DFT results

[r²SCAN] Ca2MgSn (space group P4/mmm, #123): real permittivity ε′ at 633 nm = -1.1, Im(ε) at 633 nm = 18
[r²SCAN] Cu2GaSiSr (space group Imm2, #44): magnitude of the Ga quadrupole coupling constant = 13.0 MHz, highest zero-field quadrupole resonance frequency of the Ga nuclei = 6.51 MHz, silicon electric field gradient (V_zz) = -1.68 ×10²¹ V/m², asymmetry parameter of the electric field gradient at Si = 0.18
[r²SCAN] Ac2Sn2O7 (space group Fd-3m): electron DOS mass m_de = 0.30 m0, CB effective density of states at 300 K = 4.1e+18 cm⁻³, energy of the next conduction band above the lowest one = 2.55 eV, effective hole mass = 2.2 m0, density of states effective mass of holes = 4.9 m0, effective density of states in the valence band at 300 K = 2.8e+20 cm⁻³
[r²SCAN+rVV10] Sc6SnBi2Te3 (space group C2/m): (ρλ)_max (worst transport axis) = 24.5 ×10⁻¹⁶ Ω m²
[r²SCAN] Sr4RhPd (space group C2/c): elastic modulus c44 = 11.4 GPa, elastic modulus c55 = 14.3 GPa, elastic modulus c66 = 4.6 GPa, elastic modulus c15 = 4.2 GPa, elastic modulus c25 = 3.8 GPa, elastic modulus c35 = 1.0 GPa
[r²SCAN] Co3Ir2 (space group R-3m, #166), iridium-193 Mössbauer spectra: Ir Mössbauer isomer shift with respect to iridium metal = 0.72 mm/s
[HSE] KBiCu2Cl6 (space group R-3): computed E_g = 3.4 eV
[r²SCAN] C2Hf3N2Nb (space group R-3m, #166) (remark: metallic, and in good metals electrons carry most of the heat): electronic thermal conductivity from the Wiedemann–Franz law at 300 K = 32 W/mK, Pugh ratio (K/G) = 1.43, speed of longitudinal sound waves = 6.62 km/s, v_t = 3.98 km/s, average sound velocity = 4.40 km/s, Debye temperature = 577 K, theoretical minimum κ_L = 1.6 W/mK
[r²SCAN+rVV10] GaNaSe4Zn2 (space group I-42m, #121): average QTAIM atomic volume of Na = 9.6 Å3, average QTAIM atomic volume of Zn = 15.3 Å3, average QTAIM atomic volume of Ga = 14.4 Å3, average QTAIM atomic volume of Se = 34.9 Å3
[r²SCAN with spin–orbit coupling] CrFe6V (space group Pm-3, #200): orbital moment per V atom (M ∥ a) = -0.029 Bohr magnetons, orbital moment per Cr atom (M ∥ a) = -0.026 Bohr magnetons, orbital moment per Fe atom (M ∥ a) = 0.041 Bohr magnetons
[r²SCAN shifted to the HSE06 gap] NaO6VW (space group Cm, #8): refractive index extrapolated to infinite wavelength = 2.03, ε_∞ = 4.14, refractive index n (λ = 589 nm) = 2.09, long-wavelength birefringence = 0.223, optical birefringence at 589 nm = 0.239, constringence = 25
[r²SCAN+rVV10] LaY5Te6 (space group C2/m): formation enthalpy = -1.6 eV per atom
[r²SCAN+rVV10] ordered Y3SiTe1.5S0.5 (space group C2/m, #12): free-carrier plasma frequency = 3.48 eV, Fermi velocity v_F (rms) = 6.20 ×10⁵ m/s, electrical resistivity times electron MFP = 26.2 ×10⁻¹⁶ Ω m², plasma frequency along the direction where it is lowest = 2.65 eV, highest plasma frequency ω_p in any direction = 3.91 eV, electrical resistivity times electron mean free path (ρ·λ) for transport along the best axis = 20.4 ×10⁻¹⁶ Ω m²
[r²SCAN] CaCdPt (space group Pnma, #62): K_0 = 77 GPa
[r²SCAN] FeGa2Pd4Sc (space group P4/mmm, #123): largest magnetic moment from the spin density integrated over an atomic sphere = 3.27 Bohr magnetons
[r²SCAN] MnS5Sr2Zr (space group Cmc21, #36): average electron effective mass = 0.67 m0